- LiCo3O6 (space group C2/m), +2% biaxial strain in the (001) plane: PBEsol magnetic moment 0.20 μB/atom
- MoTe2, sheet: LDA ionization potential 5.07 eV
- In3NPAs (space group P3m1): PET-OMat-S (machine-learned potential) cell volume per atom 23.8 Å3/atom
- Fe6PtCo (space group P4/mmm), -3% biaxial strain in the (110) plane: PBEsol computed bandgap energy 0.00 eV
- GaAlLa₂O₆ (space group R3̄), at 15 GPa: PBE conduction-band effective mass 1.23 m₀
- hexagonal ReB₂: PBEsol formation enthalpy -0.45 eV per atom
- B-phase VO₂, -0.8% biaxial strain in the (001) plane: PBE longest O bond length in the first coordination shell 2.099 Å, strain component in the direction normal to (001) 0.854 %
- CaLi₂SiO₄ (space group I4̄2m): PBEsol directional harmonic mean hole mass ⟨1/m_h*⟩⁻¹ 2.120 m₀